Calculated properties

Formula & Symmetry & Case & Method & Remark & Result \\
\hline
zinc-blende GaAs & F-43m & Na on Ga's site, charge -2, no free-carrier scattering, 1e20 defects/cm³ & HSE06 (partly with r2SCAN force constants) + T-matrix and Boltzmann transport & the same calculation in r2SCAN missed its lab check on dopants that give free carriers; the defect's scattering is probably a little low & κ$_{ph}$ at T = 200 K 27.6 W/mK; κ$_{ph}$ at T = 400 K 16.8 W/mK; κ$_{ph}$ at T = 600 K 12.1 W/mK \\
H$_{2}$O on unpassivated, bare Pt(111) & - & adsorbed without dissociation, 0.94/nm² & r2SCAN+rVV10 & - & min. d(O–Pt), adsorbate O to surface Pt 2.32 angstrom; largest change in O-H bond length on adsorption 0.008 angstrom \\
W-site Ta in amorphous W$_{4}$N & - & site average & RPBE on r2SCAN geometries & not checked against measurements; a learned potential made the glass; only 1 site gave a value; sites were chosen for an easy hop of the host's atom & vacancy-hop activation energy relative to W self-diffusion (migration barrier difference minus binding energy) -0.74 eV \\
the reaction IrH(PF3)* → IrH* + PF3* on Si-terminated IrSi(011) (axes b < a < c) & - & - & optB88-vdW//rev-vdW-DF2 & this method puts whole depositions too far uphill & reaction energy for separately adsorbed reactants and products 1.03 eV \\
Σ51 (1 1 10)[1-10] symmetric tilt grain boundary in bcc W & - & - & DFT-r2SCAN & this method missed its lab check & specific grain boundary energy 2.299 J/m2; interfacial excess volume per unit area 0.22 angstrom \\
the aqueous oxidation of the Si-C bond of Si(OSiH3)3-CH3 (a cluster model of a low-k organosilicate) by H2O2 & - & 3 further explicit waters, etchant at 1 mol/L, multistep oxidation & r2SCAN-D4/SMD//B3LYP-D4 & this method missed its lab check; the change with temperature is unreliable & lg(k/s⁻¹) per bond from Eyring theory at 80 °C and c(etchant) = 1 mol/L -7.0 \\
H interstitial (H_i) near the interface, o-Hf$_{0.5}$Zr$_{0.5}$O$_{2}$(100) on a-SiO$_{2}$ & - & 0.9 Å into the amorphous SiO2 from interface 1, bonded to 1 O at charge +1, bonded to 1 Si at charge -1, Fermi level at the VBM of orthorhombic Hf0.5Zr0.5O2, against H2 molecules & DFT-HSE06 & one site in one model; the H stays a proton, with its electrons on the stack's own atoms; not checked against measurements & defect formation energy in charge state 0 1.77 eV \\
TiN(111) covered by a complete O layer continuing the N sublattice, with H on one third of the O atoms & - & reaction O-H* + MoCp2H2 → O-MoH2(C5H5)* + CpH (MoCp2H2 = bis(cyclopentadienyl)dihydridomolybdenum), cell footprint 0.93 nm² & r2SCAN+rVV10 & this method missed its lab check on barriers; a higher saddle may lie on the way; a lower path may exist & ΔE‡ (from the adsorbed state) 2.51 eV; transition-state energy relative to the separated reactants 1.42 eV \\
the reaction Al(CH3)I2* → Al(CH3)I* + I* on Cu(111) & - & - & RPBE//rev-vdW-DF2 & this method puts whole depositions too far uphill; a bond is so stretched that an adsorbate may be little more than its pieces & reaction energy for separately adsorbed reactants and products -0.01 eV \\
abstraction reaction TaBr$_{5}$ + H → TaBr$_{4}$ + HBr in the gas phase & - & - & PW6B95-D3(BJ)//ωB97X-D3(BJ) & the same calculation in ωB97M-V missed its lab check on transition metals' reaction enthalpies; strong spin-orbit coupling is left out & H(products) − H(reactants) at 298 K -86.8 kJ/mol \\
clean (001) facet of m-WO$_{3}$ & - & etch step CH3F(g) → CH3 (on 1 O) + F (on 1 W) (CH3F breaking its C-F bond), simulation cell with a 1.08 nm² cross-section parallel to the surface & ωB97M-V//r2SCAN+rVV10 & not checked against measurements & ΔE‡ relative to the adsorbed state 1.92 eV; transition-state energy relative to the separated reactants 1.16 eV; activation barrier in the reverse direction 1.85 eV \\
gas-phase ion-pair formation e⁻ + SiMeCl → SiCl⁺ + CH3⁻ + e⁻ & - & - & PBE0-D3(BJ)//ωB97X-D3(BJ) & not checked against measurements & thermodynamic energy threshold E$_{thr}$ at 0 K 10.56 eV \\